triclinic In2Al2PSb3 [#1], Sn(Sb) (site 2 of 3), 1 out of 12; DFT (PBEsol); ΔE_sub: 0.9 eV
Ti3Ru4Al [Pmmm], Fe substituting for Ru (next to 4 Al and 4 Ti), 1 in 16; PET-OMat-S (machine-learned potential); ΔE_sub: 0.7 eV
monoclinic SrAl4O7 [#15], Sb(Al) (site 2 of 2), 1 out of 16; hybrid DFT (HSE06); ΔE_sub: 5.9 eV
rhombohedral Sc8P3S4O [#166], As(P), 1 out of 6; DFT (PBEsol); ΔE_sub: 0.6 eV
tetragonal Cs2Ag2TiS4 [#132], Zr(Ti), 1 out of 4; DFT (r2SCAN); ΔE_sub: -0.4 eV
In6AlP6As [R3m], Sn substituting for In (site 1 of 6), 1 in 18; DFT (PBEsol) (remark: doubtful: it relaxed to a cell whose proportions differ from the given one's by over 8%); ΔE_sub: 0.9 eV
Ruddlesden-Popper Sr2TiO4 [I4/mmm], Ta substituting for Ti, 1 in 9; r2SCAN+D3(BJ); ΔE_sub: 0.9 eV
triclinic Mo3VS3Te5 [#1], Bi(Mo) (site 1 of 3), 1 out of 6; DFT (LDA) (remark: doubtful: it includes the strain energy of another functional's geometry); ΔE_sub: 4.0 eV
Ta3Nb5C4N4 [Cm], P substituting for N (site 4 of 4), 1 in 12; DFT (PBEsol); ΔE_sub: 2.9 eV
orthorhombic YSc4AlN6 [#47], In(Sc) (site 1 of 2), 1 out of 8; DFT (LDA) (remark: doubtful: it includes the strain energy of another functional's geometry); ΔE_sub: 4.7 eV
tetragonal IrIn3 [#136], Tl(In) (2-fold site), 1 out of 24; hybrid DFT (HSE06); ΔE_sub: 0.6 eV
τ-MnAl, As(Al), 1 out of 16; DFT (r2SCAN); ΔE_sub: 0.8 eV
CdZnO2 [P2], Y substituting for Zn (site 2 of 2), 1 in 6; revTPSS (remark: doubtful: it includes the strain energy of another functional's geometry); ΔE_sub: -4.4 eV
IrB [P-6m2], C substituting for B, 1 in 18; TM (remark: doubtful: it includes the strain energy of another functional's geometry); ΔE_sub: 2.6 eV
hexagonal Au2Ag7 [#189], Pt(Ag) (11-fold site), 1 out of 21; vdW-DF2 (remark: doubtful: it includes the strain energy of another functional's geometry); ΔE_sub: -0.1 eV
monoclinic CdHg7Te8 [#8], Sb(Te) (site 3 of 8), 1 out of 24; DFT (PBEsol); ΔE_sub: 0.8 eV